{"formula": "(-111) facet of monoclinic HfO2 bearing 2.3 terminal and 2.3 bridging hydroxyl (OH) groups per square nanometer", "case": "bis(ethylcyclopentadienyl)ruthenium adsorbed on a full inhibitor layer of aniline (bound by aniline + OH* → C6H6N* + H2O; 4.6 per nm²), less one molecule per cell,, lateral cell area 1.31 nm², under 10 Pa of gas", "xc": "transition-state theory on HSE06-D3(BJ)//r²SCAN+rVV10", "remark": "not checked against measurements; with estimated vibrations", "log10 of the equilibrium site occupancy (fraction of sites) by the intact molecule at 250 °C, neglecting reactions": -7.1}